Computed values

r²SCAN run on tetragonal Y2IrAu (No. 123) finished: 4d-projected electron count per Y site in the occupied bands = 2.1, mean energy of the filled yttrium 4d states measured from the Fermi level = -2.83 eV, 5d-projected electron count per Ir site in the occupied bands = 8.1, mean energy of the filled iridium 5d states measured from the Fermi level = -2.60 eV, 5d-projected electron count per Au site in the occupied bands = 9.6, mean energy of the filled gold 5d states measured from the Fermi level = -5.10 eV
r²SCAN run on orthorhombic Pt3InO6 (No. 65) finished: principal component of the electric field gradient at the indium site = -4.62 ×10²¹ V/m², EFG asymmetry parameter η at the In site = 0.86, magnitude of e²qQ/h at the In site = 86.2 MHz, frequency of the uppermost In NQR line = 13.5 MHz